DFT results

r²SCAN predicts that a neutral Zn monovacancy (V_Zn) in Zn2Ag5Mg in #140 (32-atom supercell) has a DOS within ~0.4 eV of EF of 0.268 states/eV per atom.
r²SCAN-L gives a neutral Al-on-Ir antisite defect (Al_Ir) in Al3Cu2Ir in #123 (24-atom supercell) a DOS within ~0.4 eV of EF of 0.266 states/eV per atom.
GGA-PBEsol gives a neutral N interstitial (N_i) in GaScCa in #129 (24-atom supercell) a DOS within ~0.4 eV of EF of 0.687 states/eV per atom.
r²SCAN+SOC predicts that a neutral In monovacancy (V_In) (next to 1 Au, 1 Cu and 6 Sn) in Sn3InCuAu in #156 (36-atom supercell) has a DOS within ~0.4 eV of EF of 0.386 states/eV per atom.
vdW-DF2 gives S substituting for N (S_N) (site 1 of 4) in Al2InN2As in #8 (1 of 12 replaced) a DOS within ~0.4 eV of EF of 0.082 states/eV per atom.
SCAN predicts that Sb substituting for Ta (Sb_Ta) in TaSi4C5 in #156 (1 of 4 replaced) has a DOS within ~0.4 eV of EF of 0.184 states/eV per atom.
r²SCAN+rVV10 predicts that Bi substituting for Si (9-fold site) in LaNi6Si4 in P-6m2 (1 in 12) has a DOS within ~0.4 eV of EF of 0.555 states/eV per atom.
N12 gives Pt substituting for Cu (Pt_Cu) (site 3 of 3) in SnCu4Y2Ge3 in #21 (1 of 12 replaced) a DOS within ~0.4 eV of EF of 0.328 states/eV per atom.
WC predicts that a neutral Li monovacancy (V_Li) (next to 4 Li and 4 Pd) in PdLi2Sb in #216 (32-atom supercell) has a DOS within ~0.4 eV of EF of 0.344 states/eV per atom.
DFT-LDA gives VPt3 in Pm-3m a DOS within ~0.4 eV of EF of 1.031 states/eV per atom, a spin polarization near EF of 60.82 % and a largest on-site spin moment of 1.269 μ_B. When VPt3 (phase not stated) is measured, the ordered moment is 1 μB (for V, 1.7 K, atomically ordered).
GGA-PBEsol gives a neutral Rh-on-Ge antisite defect (Rh_Ge) in RhPdCaGe2 in #119 (25-atom supercell) a DOS within ~0.4 eV of EF of 0.508 states/eV per atom.
HSEsol predicts that Cd substituting for Al (Cd_Al) (12-fold site) in Al5RhCa in #123 (1 of 20 replaced) has a DOS within ~0.4 eV of EF of 0.308 states/eV per atom.
rVV10 predicts that Hg substituting for In (Hg_In) in InSb3SeTe5 in #160 (1 of 4 replaced) has a DOS within ~0.4 eV of EF of 0.333 states/eV per atom.
GGA-PBEsol gives Zn3NiFeV in #139 (remark: doubtful) a DOS within ~0.4 eV of EF of 0.805 states/eV per atom, a spin polarization near EF of -39.13 %, a largest on-site spin moment of 2.342 μ_B and an enthalpy of mixing ΔH_mix from the P4/mmm end members VNi2Zn3 and VFe2Zn3 of 53.32 meV atom⁻¹.
GGA-PBEsol predicts that Cr2La3N6 in #139 has a DOS within ~0.4 eV of EF of 0.628 states/eV per atom.
HSE predicts that Mo substituting for Ti (Mo_Ti) (14-fold site) in Sn7Ti10 in #162 (1 of 20 replaced) has a DOS within ~0.4 eV of EF of 0.549 states/eV per atom.
DFT-LDA gives Ti substituting for Co in C15 TaCo2 in Fd-3m (25% Ti) a DOS within ~0.4 eV of EF of 1.178 states/eV per atom, a net spin magnetic moment per cell of 0.000 μ_B and a largest on-site spin moment of 0.000 μ_B.
r²SCAN+D3(BJ) predicts that Sb substituting for Te (Sb_Te) in ReMo2S5Te in #8 (1 of 4 replaced) has a DOS within ~0.4 eV of EF of 0.255 states/eV per atom.
HSE predicts that AlNi5Pt6 in #12 has a DOS within ~0.4 eV of EF of 0.269 states/eV per atom, a spin polarization near EF of -27.46 % and a largest on-site spin moment of 1.370 μ_B.
r²SCAN predicts that N substituting for B in GdRu3B2 in P6/mmm (1 in 12) has a DOS within ~0.4 eV of EF of 0.583 states/eV per atom, a spin polarization near EF of 20.14 %, a net spin magnetic moment per cell of 39.13 μ_B and a largest on-site spin moment of 7.171 μ_B.
r²SCAN gives In substituting for Fe (10-fold site) in Fe2Te in P-3m1 (1 in 16) a DOS within ~0.4 eV of EF of 0.534 states/eV per atom, a spin polarization near EF of -32.10 %, a net spin magnetic moment per cell of 43.59 μ_B and a largest on-site spin moment of 3.022 μ_B.
r²SCAN predicts that Hf substituting for vanadium (Hf_V) (site 1 of 4) in V8Ti3Zr in #156 (1 of 24 replaced) has a DOS within ~0.4 eV of EF of 1.730 states/eV per atom.
GGA-PBEsol predicts that Zn3CuRh4 in #139 has a DOS within ~0.4 eV of EF of 1.102 states/eV per atom.
BEEF-vdW predicts that CuIrSrO5 in #15 has a DOS within ~0.4 eV of EF of 0.691 states/eV per atom, a spin polarization near EF of 4.56 % and a largest on-site spin moment of 0.393 μ_B.